Ga$_{6}$P$_{3}$As$_{2}$Sb (P3m1, No. 156) by PBEsol -> heat of formation -0.3 eV/atom
CsMg2GaSe4 (I-42m) by LDA -> heat of formation -0.9 eV/atom
TiNiP (P6$_{3}$/mmc, No. 194) by PBEsol -> heat of formation -1.0 eV/atom
CuSnAsTe (R3m, No. 160) by r²SCAN -> heat of formation -0.1 eV/atom
WP (P$\bar{6}$m2, No. 187) by PBEsol -> heat of formation -0.5 eV/atom
MgZn$_{3}$S$_{2}$Te$_{2}$ (Amm2, No. 38) by SCAN+rVV10 -> heat of formation -0.8 eV/atom
Ba$_{2}$MgCd$_{3}$Ge$_{4}$ (C222, No. 21) by LDA -> heat of formation -0.4 eV/atom
KRbO (P4/nmm, No. 129) by PBEsol -> heat of formation -0.9 eV/atom
Ca3Zn2P4 (C2/m) by rVV10 (remark: doubtful: it includes the strain energy of another functional's geometry) -> heat of formation -0.9 eV/atom
Hf$_{2}$ZrWN$_{4}$ (P3m1, No. 156) by WC (remark: doubtful: it includes the strain energy of another functional's geometry) -> heat of formation -1.4 eV/atom
BaPtSn$_{3}$ (I4mm, No. 107) by AM05 -> heat of formation -0.7 eV/atom
La$_{2}$FeMo$_{3}$C$_{4}$ (C222, No. 21) by r²SCAN -> heat of formation 0.0 eV/atom
CaRhAg (Imma, No. 74) by r2SCAN+rVV10 -> heat of formation -0.3 eV/atom
MgZn$_{4}$Se$_{5}$ (R$\bar{3}$m, No. 166) by mBEEF (remark: doubtful: it includes the strain energy of another functional's geometry) -> heat of formation -0.5 eV/atom
NaGaSiO$_{4}$ (I$\bar{4}$, No. 82) by HSE06 (remark: doubtful: it includes the strain energy of another functional's geometry) -> heat of formation -2.4 eV/atom
Ti6PdCu (Pm-3) by PET-OMAD-S (machine-learned potential) -> heat of formation -0.2 eV/atom
GaAlS$_{3}$ (R32, No. 155) by PET-OMAD-S (machine-learned potential) -> heat of formation -0.8 eV/atom
CaH$_{2}$ (Fm$\bar{3}$m, No. 225) by RPA@r2SCAN -> heat of formation -0.6 eV/atom [experiment: CaH2 (Pnma): formation enthalpy -186 kJ/mol (298 K, standard heat of formation)]
Cu$_{5}$InTe (P4/mmm, No. 123) by OFR2 -> heat of formation 0.1 eV/atom
hexagonal YPdAl (P$\bar{6}$2m, No. 189) by HSE06 -> heat of formation -1.0 eV/atom
V$_{2}$CSn MAX phase by PBEsol -> heat of formation -0.4 eV/atom
Ta2NbMoP4 (Pmm2, No. 25) by MACE-MPA-0 (machine-learned potential) -> heat of formation -0.8 eV/atom
In$_{3}$GaN$_{4}$ (Pm, No. 6) by r²SCAN -> heat of formation -0.2 eV/atom
HfPtCu$_{4}$ (F$\bar{4}$3m, No. 216) by r²SCAN -> heat of formation -0.4 eV/atom
BaSr$_{2}$O$_{3}$ (Immm, No. 71) by r²SCAN -> heat of formation -2.7 eV/atom
Al4B2N4AsP (Cm) by PBEsol -> heat of formation -0.8 eV/atom
AsBi$_{3}$P$_{2}$ (Cm, No. 8) by HSE06+D3(BJ) -> heat of formation 0.1 eV/atom
YNi$_{3}$Zn$_{2}$ (P6/mmm, No. 191) by BEEF-vdW -> heat of formation -0.4 eV/atom
SrCaAl2 (Amm2) by LDA -> heat of formation -0.3 eV/atom
LaMo$_{2}$B$_{2}$N (I4/mmm, No. 139) by LDA (remark: doubtful: it includes the strain energy of another functional's geometry) -> heat of formation -0.6 eV/atom
β-Y$_{2}$Si$_{2}$O$_{7}$ (C2/m, No. 12) by HSE06 -> heat of formation -3.4 eV/atom
Na$_{2}$HfF$_{6}$ (P$\bar{3}$1m, No. 162) by PET-MAD-S 1.6 (machine-learned potential) -> heat of formation -3.7 eV/atom